DFT results

first intermediate in the aqueous cleavage of the Hf-O bond of Hf(OSiH3)2(OH)-OSiH3 (a cluster model of a silicate of Hf) by HCl, 3 further explicit waters, etchant at 1 mol/L, its parts already together, a path on which the metal first binds the new group; at this point: with the bond whole and a new group other than water on the metal; ωB97M-V/SMD//B3LYP-D4; Wiberg bond index (WBI) for the Hf-O bond to the departing group: 0.80; intrinsic atomic orbital partial charge on the central hafnium atom: 1.60 e; IAO partial charge of the leaving oxygen atom: -0.93 e; bond order (Wiberg) of the new Hf–Cl linkage: 0.61
transition state in the aqueous cleavage of the Hf-O bond of HfF3-OSi(OH)3 (a cluster model of a silicate of Hf) by OH⁻, 3 further explicit waters, etchant at 1 mol/L, hydrolysis; at this point: Hf-O breaks; ωB97M-V/SMD//B3LYP-D4; Wiberg bond index (WBI) for the Hf-O bond to the departing group: 0.06; intrinsic atomic orbital partial charge on the central hafnium atom: 1.87 e; IAO partial charge of the leaving oxygen atom: -0.93 e